## InAlP2 (P-4m2) with O on 3.12% of the P sites (6.8×10²⁰ cm⁻³), ordered alloy, periodic array of neutral dopants, at the undoped r2SCAN lattice, no spin-orbit coupling
TASK on r2SCAN geometries results
remark: not checked against measurements
calculated mean energy of the lowest majority-spin impurity band in the gap (above the valence band edge): 0.65 eV
calculated bottom of the lowest majority-spin impurity band in the gap (above the valence band edge): 0.53 eV
calculated top of the lowest majority-spin impurity band in the gap (above the valence band edge): 0.70 eV
filling of the lowest majority-spin impurity band in the gap: 100 %
share on O of the lowest majority-spin impurity band in the gap: 12 %
share on O's neighbors of the lowest majority-spin impurity band in the gap: 37 %

## amorphous Al3O3N, reaction Al-O + H2 → Al-H + H-O of one molecule with one Al-O bond, at one 1.76 Å bond picked as typical, with the attacked Al bonded to 2 O and 2 N, and the leaving O to 3 Al at angles of 93° and 137° to the bond
r2SCAN+rVV10 results
remark: this method missed its lab check on reaction energies; a learned potential made the glass; other bonds change too; the search is unsure in glasses with a metal; the attacked bond doesn't fully break
free energy of reaction (each gas at 1 bar, 25 °C): 2.69 eV
free energy of reaction (each gas at 1 bar, 400 °C): 3.19 eV
free energy of reaction (each gas at 1 bar, 900 °C): 3.86 eV

## monoclinic HfO₂ (P2₁/c), substitutional niobium on the hafnium site complexed with substitutional calcium on the hafnium site, charge -2, spin 1/2, about C1 symmetry, nucleus: Hf with 7 O at 2.05 to 2.24 Å, 3.41 Å from the atom with the most spin
HSE06 hybrid DFT results
net spin on the atom (in its Voronoi cell): 0.005 electrons
net d spin on the atom (in its PAW sphere): 0.005 electrons

## amorphous InGaO_x (In/Ga = 1/5), Ga atom (bonded to 4 O; 2.66 Å from the defect) at an O vacancy holding two H (charge +2; as one H on metal and a hydroxyl; the missing O was bonded to 1 In and 2 Ga; nearest metals Ga at 1.8 Å, Ga at 1.9 Å, In at 2.3 Å, Ga at 3.1 Å and Ga at 3.3 Å)
r2SCAN meta-GGA results
remark: such values missed their lab check; a learned potential made the glass; the sign means little, as η is near 1
quadrupole coupling C_Q of ⁷¹Ga: 12.3 MHz
field-gradient asymmetry η: 1